First-principles data

tetragonal intermetallic NbIrCo₂ (space group No. 123), +1.6% biaxial strain in the (110) plane
functional: r²SCAN
strain perpendicular to the (110) plane: -0.897 %